Crystal & Space group & Theory & Remark & Result \\
\hline
LuAlTa2O8 & Cmmm & WC & - & harmonic average of the effective mass of holes over crystal directions 2.585 m0 \\
CdGa2SnAs4 & I-42m & EV93 & - & harmonic average of the effective mass of holes over crystal directions 0.068 m0 \\
YSeCl & F-43m & GGA-PBEsol & doubtful & harmonic average of the effective mass of holes over crystal directions 0.656 m0 \\
SrAlSnH & P3m1 & PBEsol+D3(BJ) & - & harmonic average of the effective mass of holes over crystal directions 0.915 m0 \\
Ga2In2Te5Se & Cm & r2SCAN+D4+SOC & - & harmonic average of the effective mass of holes over crystal directions 0.567 m0 \\
Mg4SnGeO8 & F-43m & LDA & doubtful & harmonic average of the effective mass of holes over crystal directions 0.830 m0 \\
Hf4N4SO & Cmmm & GGA-PBEsol & doubtful & harmonic average of the effective mass of holes over crystal directions 0.604 m0 \\
KBiHf2O6 & P4mm & HSE06 & doubtful & harmonic average of the effective mass of holes over crystal directions 0.796 m0 \\
Sc2GeSe4 & C2/m & LDA & doubtful: the gap is so narrow that the bands may be inverted & harmonic average of the effective mass of holes over crystal directions 0.452 m0 \\
Mg2CdSe2Te & Cmc2_1 & TASK & - & harmonic average of the effective mass of holes over crystal directions 0.702 m0 \\
Sr2OIBr & Ima2 & WC & doubtful & harmonic average of the effective mass of holes over crystal directions 1.118 m0 \\
Rb2K2CdBi2 & R-3m & GGA-PBEsol & - & harmonic average of the effective mass of holes over crystal directions 1.180 m0; modulus of rigidity (Hill average) 5.04 GPa; E_VRH 13.13 GPa; C11 20.47 GPa; C12 6.76 GPa \\
AsNbO4 & I4_1/a & r²SCAN & - & harmonic average of the effective mass of holes over crystal directions 0.997 m0 \\
BeHg2Se2Te & Imm2 & r²SCAN & - & harmonic average of the effective mass of holes over crystal directions 0.110 m0; modulus of rigidity (Hill average) 20.66 GPa; E_VRH 54.79 GPa; νH 0.326; vL (polycrystal) 3.330 km s⁻¹ \\
K2CdGeS4 & I-4 & rMS-RPBEl & - & harmonic average of the effective mass of holes over crystal directions 1.349 m0 \\
SrMgZn2F8 & Cmmm & GGA-PBEsol & doubtful & harmonic average of the effective mass of holes over crystal directions 5.339 m0 \\